Computed values

A surface Hf atom (bonded to 5 O, and to C of the adsorbate; 0.8 Å below the adsorbate-free surface's top heavy atom) beside intact adsorbed SiMe4 on clean (001) face of HfO2 in the monoclinic phase (adsorbed at a surface density of 0.95 × 10¹⁴ per cm²) was studied in r2SCAN+rVV10 (remark: the surface is metastable, as it has a lower form), where its d_min(Hf–O) equals 1.97 Å, its max. Hf-O bond distance equals 2.29 Å and its Hf–C(ads) bond length equals 2.75 Å.